Calculated properties

When orthorhombic tribromofluoromethane (CBr3F) in Pnma is calculated with PBEsol+D3(BJ), the theoretical smallest direct gap is 3.175 eV.
When tetragonal Ag3CuY4Te8 in P-4 is calculated with HSE06, the theoretical smallest direct gap is 2.520 eV.